r²SCAN+U+rVV10 run on Cs3NaMn2Cl9 [P-3m1] finished: electrons per atom (filled shells, Cs 5p) = 6.0, band centre from the Fermi level (filled shells, Cs 5p) = -6.58 eV, electrons per atom (filled shells, Mn 3d) = 5.1, band centre from the Fermi level (filled shells, Mn 3d) = -3.65 eV, electrons per atom (filled shells, Cl 3p) = 5.7, band centre from the Fermi level (filled shells, Cl 3p) = -2.17 eV
r²SCAN+rVV10 run on monoclinic La6S2Se3Sn [C2/m] finished: electrons per atom (filled shells, La 5d) = 2.1, electrons per atom (filled shells, La 4f) = 0.2, band centre from the Fermi level (filled shells, La 4f) = -2.18 eV, electrons per atom (filled shells, Sn 5s) = 1.3, band centre from the Fermi level (filled shells, Sn 5s) = -6.98 eV, electrons per atom (filled shells, Sn 5p) = 2.9
r²SCAN run on monoclinic Ga2PtY2 [C2/m] finished: electrons per atom (filled shells, Ga 4p) = 2.4, band centre from the Fermi level (filled shells, Ga 4p) = -2.21 eV
r²SCAN run on cubic Ba2CaO6Rh [Fm-3m] finished: electrons per atom (filled shells, Ba 5p) = 5.9, band centre from the valence band top (filled shells, Ba 5p) = -10.88 eV, electrons per atom (filled shells, Rh 4d) = 6.4, band centre from the valence band top (filled shells, Rh 4d) = -4.86 eV, electrons per atom (filled shells, O 2p) = 5.1, band centre from the valence band top (filled shells, O 2p) = -1.93 eV
r²SCAN+rVV10 run on triclinic C20H20F6O4PS8 [P-1] finished: electrons per atom (filled shells, C 2p) = 2.6, band centre from the Fermi level (filled shells, C 2p) = -6.86 eV, electrons per atom (filled shells, H 1s) = 0.6, band centre from the Fermi level (filled shells, H 1s) = -6.86 eV, electrons per atom (filled shells, P 3p) = 0.8, band centre from the Fermi level (filled shells, P 3p) = -9.94 eV
r²SCAN+rVV10 run on hexagonal AgGeLa3Se7 [P6_3] finished: electrons per atom (filled shells, Ag 4d) = 9.8, band centre from the valence band top (filled shells, Ag 4d) = -3.82 eV, electrons per atom (filled shells, La 5d) = 1.8, electrons per atom (filled shells, La 4f) = 0.2, band centre from the valence band top (filled shells, La 4f) = -1.27 eV, electrons per atom (filled shells, Ge 4s) = 1.3
r²SCAN+rVV10 run on tetragonal AgAuI4Li2 [I-42m] finished: electrons per atom (filled shells, Ag 4d) = 9.9, band centre from the valence band top (filled shells, Ag 4d) = -2.96 eV, electrons per atom (filled shells, Au 5d) = 9.8, band centre from the valence band top (filled shells, Au 5d) = -2.38 eV, electrons per atom (filled shells, I 5p) = 5.5, band centre from the valence band top (filled shells, I 5p) = -2.42 eV
r²SCAN run on tetragonal FeNi4Zn5 [P4/mmm] finished: electrons per atom (filled shells, Fe 3d) = 6.9, band centre from the Fermi level (filled shells, Fe 3d) = -2.75 eV, electrons per atom (filled shells, Ni 3d) = 9.1, band centre from the Fermi level (filled shells, Ni 3d) = -1.73 eV, electrons per atom (filled shells, Zn 3d) = 10, band centre from the Fermi level (filled shells, Zn 3d) = -7.45 eV